Calculated properties

With r2SCAN, we obtain for tetragonal NbO6Pb2Ti [P4/mmm, tetragonal] (+2% (001) biaxial strain) (remark: without LO-TO splitting) an ω_max(Γ) of 654 cm^-1.

Calculations on WC-type ZrS [P-6m2] (+1% biaxial strain in the (10-10) plane) with LDA (remark: without LO-TO splitting) yield an ω_max(Γ) of 335 cm^-1.

With HSE06, we obtain for Ru2Al3 [I4/mmm] (remark: without LO-TO splitting) an ω_max(Γ) of 418 cm^-1.

Calculations on tetragonal AlMgNi2 [P4/mmm, tetragonal] ([110] axis strained by +2.25%, remaining dimensions unchanged) with MACE-MPA-0 (machine-learned potential) (remark: without LO-TO splitting) yield an ω_max(Γ) of 292 cm^-1.

Calculations on tetragonal GdOSn [P4/nmm, tetragonal] with r2SCAN (remark: without LO-TO splitting) yield an ω_max(Γ) of 490 cm^-1.

Calculations on half-Heusler AsIrZr [F-43m, cubic] with r2SCAN (remark: without LO-TO splitting) yield an ω_max(Γ) of 221 cm^-1.

With HSEsol, we obtain for B2 AlNi ([001]–[110] shear strain: +4.5%) (remark: without LO-TO splitting) an ω_max(Γ) of 332 cm^-1.

With HSE06, we obtain for beta-O7P2Zn2 (remark: doubtful: two programs disagree under PBEsol; without LO-TO splitting) an ω_max(Γ) of 1138 cm^-1.